Simulation summary

Crystal	Space group	System	Method	Remark	Result
amorphous InGaZnO4 (a-InGaZnO4)	-	Zn atom (bonded to 3 O; to 4 O without the defect; 2.24 Å from the defect) at an O vacancy (charge 0; the missing O was bonded to 1 In, 1 Ga and 1 Zn; nearest metals In at 1.6 Å, Ga at 1.7 Å, Zn at 2.2 Å, Zn at 3.0 Å and Ga at 3.6 Å)	DFT (r2SCAN)	such values missed their lab check; a learned potential made the glass	quadrupole coupling C_Q of ⁶⁷Zn 48.3 MHz; field-gradient asymmetry η 0.41
free-standing ZrO2 slab (parent phase: polar orthorhombic Pca21, orientation: (111), cation layers: 5)	-	top and bottom surfaces each with 3 adsorbed NH3 per 46 Å² cell, polar direction c	r2SCAN+rVV10	not checked against measurements	spacing between cation layers 1 and 2 (counted from the polarization's positive face) 2.889 Å; spacing between cation layers 2 and 3 (counted from the polarization's positive face) 2.996 Å; spacing between cation layers 3 and 4 (counted from the polarization's positive face) 2.983 Å; spacing between cation layers 4 and 5 (counted from the polarization's positive face) 2.963 Å
freestanding rutile-type GeO2 (P42/mnm) nanosheet with (001) faces and a thickness of 6 cation layers	-	clean surface	r2SCAN+rVV10	not checked against measurements	surface energy (mean of both faces) 2.5 J/m2; energy relative to the bulk rutile (P42/mnm) phase 1003.3 meV per cation; magnitude of the difference between its faces' vacuum levels 0.00 eV
dissociation step *C2H5 → *CH3 + *CH2 on the (0001) facet of Ti5Si3 terminated by both Si and Ti	-	-	r2SCAN+rVV10//rev-vdW-DF2	not checked against measurements; run without spin, with rev-vdW-DF2's change with spin added; the program warned about an electronic state	reaction energy (each species adsorbed separately) -0.64 eV
amorphous phase of In-Ga-Zn-O with 1:4:1 cation stoichiometry	-	O atom (bonded to 2 Ga and 2 Zn; to 2 Ga and 1 Zn without the defect; 3.12 Å from the defect) at an O vacancy holding two H (charge +2; as one H on metal and a hydroxyl; the missing O was bonded to 1 In and 2 Ga; nearest metals Ga at 1.6 Å, Ga at 2.0 Å, In at 2.6 Å, Ga at 3.2 Å and Ga at 3.3 Å)	DFT (r2SCAN)	not checked against measurements; a learned potential made the glass; without the cell's charged background, about 0.2 eV higher per unit of positive charge; with the core hole its sign may differ	initial-state O 1s binding-energy shift (relative to its element's mean in the defect-free film) 0.14 eV; initial-state O 1s binding-energy shift (relative to the same atom without the defect) 0.54 eV
the reaction CH3I* → CH3* + I* on Ni(111)	-	-	r2SCAN+rVV10//rev-vdW-DF2	not checked against measurements	reaction energy (each species adsorbed separately) -1.82 eV
Ni/Si-terminated NiSi(111) with one Ni atom 0.3 Å below the surface replaced by Ga	-	shortest axis b, longest axis c, gallium relaxes out of the lattice site	rev-vdW-DF2	this method missed its lab check on pure metals	substitution energy (Ga taken from gaseous GaH3 minus 3/2 H2, Ni returned to ferromagnetic solid Ni) -0.72 eV; segregation energy (from the like site 4.0 Å deep, negative if this site is favored) -1.56 eV
B–N bond cleavage in B(OH)2-NHSiH3 (a cluster model of SiBN) by H3PO4 in aqueous solution	-	plus 3 explicit H2O, etchant conc. 1 M, proceeding associatively	LC-ωPBE-D3(BJ)/SMD//B3LYP-D4	this method missed its lab check; the change with temperature is unreliable	log10 of the Eyring rate per bond in s⁻¹ (80 °C, 1 mol/L of etchant) 3.7; log10 of the Eyring rate per bond in s⁻¹ (160 °C, 1 mol/L of etchant) 3.6
the gas-phase dissociative ionization e⁻ + TiHF → TiF⁺ + H + 2 e⁻	-	-	ωB97M-V//ωB97X-D3(BJ)	not checked against measurements	thermochemical threshold energy at 0 K 9.68 eV
five-coordinate site of α-AlF3(01-12)	-	ligand transfer F* + BBr3 → Br* + BFBr2, which hands Br to a top Al atom (originally bonded to 5 F), 1.92 nm² surface cell	r2SCAN+rVV10	the ligand ends on another atom	Br-Al distance in the product between the atoms that were meant to bond 4.07 Å
MoP	P-6m2	freestanding 1.11-nm-thick (0001)-oriented thin film, thickness 7 atomic layers, two Mo-terminated surfaces, plus an ordered top-side H adlayer, areal density 5.5 at./nm², T = 300 K, I ∥ [1-100]	RPBE on rescaled r2SCAN geometries	not checked against measurements	ballistic conductance per width (Fermi level shifted by -0.2 eV) 9.79 G₀/nm; ballistic conductance per width (Fermi level shifted by -0.1 eV) 9.74 G₀/nm; ballistic conductance per width (Fermi level shifted by +0.1 eV) 8.95 G₀/nm; ballistic conductance per width (Fermi level shifted by +0.2 eV) 8.34 G₀/nm
clean AlN(10-10) surface	-	reaction SiH4(g) → SiH3* + H* (dissociative adsorption; SiH3 goes to the Al atom and H to the N atom) at two top atoms that surface each other across a trough (bare Al and bare N), 1.23 nm² surface cell	rev-vdW-DF2//r2SCAN+rVV10	r2SCAN+rVV10 missed its lab check on barriers	activation barrier (from the adsorbed state) 0.51 eV; transition-state energy (relative to the separated reactants) 0.04 eV; reverse barrier 1.50 eV
bare Ru(0001)	-	reaction SiMe3Cl → C3H8ClSi* + H* (by C-H scission; SiMe3Cl = chlorotrimethylsilane), 1.01 nm² cell, gas at 10 Pa	transition-state theory on rev-vdW-DF2//r2SCAN+rVV10	this method missed its lab check on sticking probabilities	Arrhenius activation energy of the reaction from the adsorbed state (250 °C) 0.45 eV; log10 of the rate constant of the reaction from the adsorbed state in s⁻¹ (250 °C) 8.0; log10 of the reverse rate constant in s⁻¹ (250 °C) 2.6; log10 of the reaction probability per collision (250 °C) -2.2
Al-doped polar orthorhombic ZrO2 (Pca2₁) with Al on 6.25% of cation sites and charge-compensating vacancies on 1.56% of O sites	-	on a (001) polar-phase template at 0% epitaxial strain, in its own energetically favored orientation, one Zr30Al2O63 quasirandom configuration	r2SCAN+rVV10	-	effective coordination number of Al 5.0; mean bond length of Al 1.894 Å; effective coordination number of Zr 6.5; mean bond length of Zr 2.137 Å; effective coordination number of O 3.2; mean bond length of O 2.118 Å
adsorbate-free Si(100) with buckled Si-Si dimers in a p(2×2) arrangement	-	C atom (bonded to 3 H and C; one of 4 alike) of intact adsorbed Si(OEt)4, surface coverage 0.85 nm⁻²	r2SCAN ΔSCF on r2SCAN+rVV10 geometries	not checked against measurements; at best metastable, as a reacted form is lower	core-level C 1s binding-energy shift (relative to C bonded to 3 H and C in gaseous Si(OEt)4) -0.24 eV; initial-state part of the C 1s shift (relative to C bonded to 3 H and C in gaseous Si(OEt)4) 1.33 eV; final-state (screening) part of the C 1s shift (relative to C bonded to 3 H and C in gaseous Si(OEt)4) -1.57 eV
gas-phase dissociative ionization e⁻ + Nb(OEt)3 → Nb(OEt)2⁺ + OEt + 2 e⁻	-	-	B2GP-PLYP-D3(BJ)//ωB97X-D3(BJ)	not checked against measurements; a structure keeps a stray imaginary mode	thermochemical threshold energy at 0 K 10.70 eV